| Crystal | Symmetry | System | Method | Result |
|---|---|---|---|---|
| MnNi5Ga4 | P4/mmm | P = 20 GPa | SOGGA | density of states within about 0.2 eV of the Fermi level 0.500 states/eV per atom; spin polarisation near the Fermi level -8.18 %; largest spin moment on one atom 3.164 μB |
| SbGa3Se6 | P21/m | lattice fixed to that of SbAs3Se6 | r2SCAN+D3(BJ) | mean distance to the nearest neighbour 2.453 Å; mean distance from the Ga site to its first shell of neighbours 2.628 Å |
| MnRh2Pt6 | C2/m | lattice fixed to that of MnRh2Ni6 | r2SCAN | density of states within about 0.2 eV of the Fermi level 0.929 states/eV per atom; spin polarisation near the Fermi level 31.29 %; largest spin moment on one atom 3.304 μB |
| TiN | P-6m2 | - | SCAN+rVV10 | net magnetic moment 0.38 μB per atom |